When Zn on the Au site (Zn_Au) (site 2 of 4) in Au4AgCu2Sn5 (P3m1, no. 156) (on 1 of 12 sublattice sites) is calculated with r²SCAN, the DOS within ~0.4 eV of EF is 0.370 states/eV per atom.
We ran HSE on the (100) facet of Ag4Cu (P4/nmm, no. 129) (4.3-Å-thick slab) (remark: doubtful: the cell's symmetry or starting geometry may have kept it from a lower structure) and found that its work function Φ is 4.13 eV.
We ran GGA-PBEsol on Cd5S3Se2 (Immm, no. 71) (remark: doubtful: it relaxed to a cell whose proportions differ from the given one's by over 8%) and found that its DOS within ~0.4 eV of EF is 0.249 states/eV per atom.
We ran r²SCAN on a neutral Ga vacancy defect (Vac_Ga) (3-fold site) in Ba6Ga5N (R-3c, no. 167) (24 atoms per supercell) and found that its DOS within ~0.4 eV of EF is 0.502 states/eV per atom.
We ran GGA-PBEsol on SrIrRh2Ga4 (R-3m, no. 166) and found that its cell volume per atom is 17.5 A^3/atom.
We ran SevenNet-0 (machine-learned potential) on Si substituting for As (site 1 of 3) in GaAl6As7 (R3) (1 in 28) and found that its substitution energy E_sub is 1.17 eV.
When a (001)-cut slab of LiYbO2 (around 7 angstroms thick, outermost ytterbium swapped out for erbium) is calculated with GGA-PBEsol (remark: doubtful), the net spin moment is 0.58 μB/atom.
When Ga6PSb3As2 (C2, no. 5) is calculated with PET-OMat-S (machine-learned potential), the G_Hill is 33.84 GPa, the E_VRH is 83.58 GPa, the frequency of the highest optical mode at Γ in the computed cell is 305.4 cm-1, the alloy formation enthalpy from the C2 parent compounds Ga6PAs5 and Ga6PSb5 is 26.20 meV/atom, the νH is 0.235 and the Vickers hardness predicted by an empirical model is 5.110 GPa.
We ran GGA-PBEsol on Si substituting for P in a sheet of MgPSe3 (7.14% Si) (remark: doubtful) and found that its total spin moment per cell is 0.440 μ_B and its highest spin magnetic moment among all atomic sites is 0.024 μ_B.
We ran HSE on a neutral Sc-on-Y antisite in LaYSc2O6 (Pmn21) (40-atom cell, from the pure elements) and found that its formation energy E_f is 0.75 eV.
We ran r²SCAN on K substituting for Ba in BaMn2Ge2 (I4/mmm) (1 in 5) (remark: doubtful: it relaxed to a cell whose proportions differ from the given one's by over 8%) and found that its DOS within ~0.4 eV of EF is 0.331 states/eV per atom, its DOS spin polarization near EF is 34.54 %, its total spin moment per cell is 38.99 μ_B and its highest spin magnetic moment among all atomic sites is 4.042 μ_B.
We ran optB88-vdW on Sn on the Mg site (Sn_Mg) (next to 4 Mg and 4 Zr) in Mg2ZrRh (F-43m, no. 216) (on 1 of 16 sublattice sites) and found that its DOS within ~0.4 eV of EF is 0.761 states/eV per atom.
When Na4C4P3N (Fmm2, no. 42) is calculated with GGA-PBEsol, the cell volume per atom is 20.4 A^3/atom.
We ran r²SCAN on a neutral Ru interstitial in Ba3LaRu2O9 (P63/mmc) (30-atom cell) and found that its largest displacement of a host atom is 0.517 Å.
We ran GGA-PBEsol on the (001) facet of ZrFe4Si2 (P4_2/mnm, no. 136) (7.3-Å-thick slab) and found that its DOS within ~0.2 eV of EF is 1.014 states/eV per atom, its DOS spin polarization near EF is 2.93 % and its highest spin magnetic moment among all atomic sites is 2.090 μ_B.
We ran HSE on Ta2Cu3Ga (P2/m) and found that its DOS within ~0.4 eV of EF is 0.573 states/eV per atom.
We ran HSE on RbNaPb2As2 (P3m1, no. 156) and found that its calculated band gap Eg is 0.51 eV.
We ran OFR2 on a neutral Ta antisite on the Nb site (Ta_Nb) in TaNbSi3C5 (P3m1, no. 156) (40-atom supercell, referenced to the pure elements) (remark: doubtful: it includes the strain energy of another functional's geometry) and found that its formation energy E_f is -0.09 eV.
We ran r²SCAN on a neutral Ga vacancy defect (Vac_Ga) (next to 1 Ga and 3 N) in Ga3AlNP3 (R3m, no. 160) (32 atoms per supercell) and found that its average outward displacement of the defect's nearest neighbors is 0.382 Å and its largest displacement of a host atom is 0.461 Å.
We ran r2SCAN+D3(BJ) on Mg substituting for In in Ti2InN (P63/mmc) (1 in 8) and found that its substitution energy E_sub is 0.40 eV.
When the (100) facet of Al3AsSb2 (I-4m2, no. 119) (8.5-Å-thick slab) is calculated with GGA-PBEsol, the VBM depth below vacuum is 4.92 eV.
We ran r²SCAN on the (010) facet of CaZrO3 (Cmcm, no. 63) (10.3-Å-thick slab) and found that its VBM depth below vacuum is 3.26 eV.
We ran BLYP on the (10-11) facet of Co2ZnSn4 (R-3m, no. 166) (7.2-Å-thick slab) (remark: doubtful: it includes the strain energy of another functional's geometry) and found that its surface energy γ is 0.48 J m⁻².
When Au substituting for Ag (site 4 of 5) in Ag5Al7 (Pm) (1 in 10) is calculated with HSE, the DOS within ~0.4 eV of EF is 0.271 states/eV per atom.